Calculated properties

At the HSE06 on r²SCAN+rVV10 geometries level, antipolar Pbca-Hf$_{0.5}$Zr$_{0.5}$O$_2$ with 12.5% of the host cations replaced by aluminum and 3.12% of the oxygen sites left vacant to compensate (clamped to the polar phase's (111) plane at 0% biaxial strain, in its own lowest orientation, one quasi-random Hf14Zr14Al4O62 cell) (remark: not checked against measurements) shows a theoretical band-gap energy (counting any defect levels) of 5.39 eV. According to rev-vdW-DF2 with spin-orbit coupling, an In$_2$SSe bilayer of GaSe-type layers in AbbA BccB stacking, the lower layer Se-In-In-S and the upper S-In-In-Se from the bottom (sites lettered from the bottom, anions in capitals) (remark: not checked against measurements) has an energy of the top of the valence band measured from the vacuum level on the upper side, at 0.15 of the distance from Γ to K of -5.922 eV, a wavefunction weight on layer 1 from the bottom at the valence band edge E$_v$ of 54 %, a wavefunction weight on layer 2 from the bottom at the valence band edge E$_v$ of 46 %, a zone-center conduction-band minimum (CBM) measured from the upper-surface vacuum level of -4.808 eV, a contribution of layer 1 from the bottom to the conduction band minimum of 45 % and a contribution of layer 2 from the bottom to the conduction band minimum of 55 %. According to rev-vdW-DF2, Ir(CH$_2$CHCH$_2$)$_3$* → Ir(CH$_2$CHCH$_2$)$_2$(CH$_2$CCH$_2$)* + H* on Ir(111) precovered with 5.6 NH/nm² (1.61 nm² cell) (remark: this method missed its lab check on clean surfaces' barriers; the layer has a lower arrangement that the search missed; the search may have missed a lower arrangement of the layer; any barrier to entering the layer is left out) has an E$_a$,app (from the gas-phase reactant) of 0.10 eV. At the LAK on r²SCAN geometries level, an O atom (bonded to 2 Ga and 1 Zn; 2.42 Å from the defect) at interstitial H (charge +1; as a hydroxyl; nearest metals Ga at 2.5 Å, Ga at 2.5 Å, Ga at 2.8 Å, Zn at 3.1 Å and Zn at 3.3 Å) in amorphous Ga-Zn mixed oxide with a molar Ga-to-Zn ratio of 5:1 (remark: such values missed their lab check; a learned potential made the glass) shows a C_Q(¹⁷O) of 5.43 MHz. At the PBEsol level, Pt/Mo(211) (single adatom) (remark: the same calculation in r2SCAN+rVV10 missed its lab check on metal adatoms) shows an adsorption energy relative to the free atom (negative = bound) of -7.271 eV. At the PBE0-D3(BJ) on r²SCAN+rVV10 geometries level, the reaction Hf-N + H2 → Hf-H + H-N of one molecule with one Hf-N bond in amorphous Hf2Si2O5N2 (at one 2.01 Å bond picked for a low transition state, with the attacked Hf bonded to 3 O and 2 N, and the leaving N to 4 Hf at angles of 96°, 103° and 151° to the bond) (remark: a learned potential made the glass; the attacked bond doesn't fully break) shows a theoretical electronic gap of the cell at k = 0 in the transition state (TS) of 4.71 eV and a theoretical HOMO–LUMO gap of the product cell at Γ of 4.60 eV. At the r²SCAN+rVV10 level, an ordered monolayer of NbOI$_2$-type TaOFCl with alternating Cl and F bridges whose metals pair up across Cl (lowest form kept from a search in a 2×1 cell, on the polar form's lattice, space group Pmmm) (remark: not checked against measurements; it has no polar well; only roughly relaxed, and may have returned to the polar or another known form) shows a relative energy vs. the polar state of 0.0 meV per 8-atom cell, an unsigned electrostatic potential step across it of 0.00 V and a thickness between the outermost atomic planes of 3.91 Å. At the TASK level, O interstitial near the amorphous SiO$_2$/amorphous InGaZnO$_4$ interface (1.2 Å into the amorphous InGaZnO4 from interface 1, bonded to 1 In + 1 O at charge +2, bonded to 2 Ga + 1 In at charge -2) (remark: one site in one model; the defect moves or rebonds away from this site; the same calculation in HSE06 missed its lab check) shows an effective U for charge state 0 of 0.68 eV. According to DD-r²SCAN, La on Zr's site next to a vacancy of O in HfZrO4 (Pc) (an ordered alloy, in its lowest form at each charge) (remark: not checked against measurements) has a lowest diagonal component of the elastic dipole tensor in its principal axes, for charge state -1 and a Fermi level at the valence band edge (positive if it swells the crystal) of 8.8 eV, an elastic dipole P$_{mid}$ (intermediate eigenvalue, positive for outward expansion of the crystal), charge -1, E$_F$ = VBM of 14.9 eV and a P$_1$ in the -1 charge state for E$_F$ = E$_v$ (elastic dipole principal values ordered P$_1$ ≥ P$_2$ ≥ P$_3$, positive for dilatation of the crystal) of 16.9 eV. At the ωB97X-D3(BJ) level, the transition state of the gas-phase protolysis MnCp2 + CH3SH → Mn(CH3S)Cp + CpH (sextet path) shows a r(Mn–C) for the bond being broken of 2.47 Å, a Mn-C Mayer bond order (breaking bond) of 0.67, a r(H–S) for the bond being broken of 1.67 Å, a H-S Mayer bond order (breaking bond) of 0.46, a forming Mn–S bond length of 2.41 Å and a MBO(Mn···S) for the bond being formed of 0.66. According to HISS, a substitutional technetium impurity at the zirconium site (Tc$_{Zr}$) in monoclinic ZrO$_2$ (net spin 1 μB at charge -2 and 2 μB at charge -3) (remark: the spin is unsure; a lower electronic state was found; one charge is never the lowest (negative U); such values missed their lab check) has a reorganisation energy λ for q = -2, starting at the q = -3 equilibrium geometry of 2.11 eV and a reorganisation energy λ for q = -3, starting at the q = -2 equilibrium geometry of 1.57 eV. At the HSE06 level, a pair made of a substitutional aluminum impurity at the silicon site and a substitutional carbon impurity at the silicon site (Al$_{Si}$–C$_{Si}$) in β-Si$_3$N$_4$ (net spin 2 μB at charge +1 and 1 μB at charge 0) (remark: the same atoms are lower as another defect; such energies were too low in their lab check) shows a vertical emission energy for radiative capture of an electron by the defect in charge state +1 of 4.70 eV and an E$_{opt}$ (vertical), hole photoionization to the valence band from charge +1 of 1.07 eV. According to binary-encounter-Bethe (BEB) theory on G0W0 levels//ωB97X-D3(BJ), gaseous Al(MeCp)Me (name: methyl(methylcyclopentadienyl)aluminium) (remark: not checked against measurements) has a k$_{iz}$ (Maxwellian, T$_e$ = 2 eV) of 1.7e-15 m³/s, a k$_{iz}$ (Maxwellian, T$_e$ = 3 eV) of 8.6e-15 m³/s, a k$_{iz}$ (Maxwellian, T$_e$ = 5 eV) of 4.1e-14 m³/s and a k$_{iz}$ (Maxwellian, T$_e$ = 10 eV) of 1.8e-13 m³/s. According to r²SCAN, the 13 non-hydroxyl O atoms (those within 4 Å of the defect) at interstitial H (charge -1; as a hydroxyl; nearest metals Zn at 2.4 Å, Ga at 2.4 Å, Zn at 2.5 Å, Zn at 2.7 Å and Zn at 2.7 Å) in amorphous Ga-Zn mixed oxide with a molar Ga-to-Zn ratio of 1:5 (remark: not checked against measurements; a learned potential made the glass; metals trap two of the electrons, and in HSE06 such forms are almost never as stable as charge +1; includes a lasting rearrangement of the glass; without the cell's charged background, about 0.2 eV higher per unit of positive charge) has an average initial-state O 1s BE shift vs. the same atoms in the defect-free cell of -0.04 eV. According to HSE06 on r²SCAN geometries, an O atom (bonded to 1 In and 3 Zn; 3.78 Å from the defect) at an O vacancy (charge 0; the missing O was bonded to 2 In and 2 Zn; nearest metals In at 1.9 Å, In at 1.9 Å, Zn at 2.2 Å, Zn at 2.3 Å and Ga at 3.4 Å) in non-crystalline InGaZnO$_4$ formed by cooling at 3 kelvin per picosecond (remark: such values missed their lab check; a learned potential made the glass) has a C_Q(¹⁷O) of -3.19 MHz. At the r²SCAN level, a Zn atom (bonded to 4 O; 2.38 Å from the defect) at interstitial H (charge +1; as a hydroxyl; nearest metals Zn at 2.3 Å, Zn at 2.4 Å, Zn at 2.5 Å, Zn at 2.5 Å and Zn at 2.8 Å) in amorphous In-Zn oxide (In:Zn = 1:5) (remark: such values missed their lab check; a learned potential made the glass) shows a ⁶⁷Zn quadrupolar coupling constant C_Q of 21.2 MHz and an EFG asymmetry parameter η of 0.28.